Calculated properties

La₅NS₄ [R3̄m], (112̄0) surface plane, 6.0-Å-thick slab / HSE06 / density of states within about 0.2 eV of the Fermi level: 0.402 states/eV per atom
Li₂MgTiO₄ [I4̄m2], neutral Ti on the Mg site (Ti_Mg), 40-site supercell / B3LYP / calculated widest gap near the Fermi level: 3.552 eV / calculated gap between filled and empty levels: 0.000 eV